DFT results

[r²SCAN] Ti5Ga11 in P4mm, Mo substituting for Ti (site 1 of 5), 10% Mo: a = 3.851 angstrom, c lattice constant = 16.52 angstrom, mean dopant-site bond length (CN = 12) = 2.809 angstrom, change in cell volume per atom = -0.496 %